Simulation summary

formula  symmetry  theory  result
RuTiCoO₆  No. 163  r2SCAN+U  magnetic moment 0.1 μB/atom
BaRb₆I₈  No. 225  r2SCAN+rVV10 shifted to the HSE06 gap  refractive index at long wavelengths 1.70; electronic permittivity 2.89; refractive index at 589 nm 1.74; Abbe number 26; onset of direct absorption at 1 per μm 5.07 eV; calculated onset above band gap 0.01 eV
LaFe2Co2B  Cmm2  r2SCAN meta-GGA  resistivity times mean free path along worst axis 77.7 ×10⁻¹⁶ Ω m²
PuFr₂Se₃  No. 12  r2SCAN+rVV10  mean Bader basin volume (Fr) 43.3 Å³; mean Bader basin volume (Pu) 21.2 Å³; mean Bader basin volume (Se) 38.8 Å³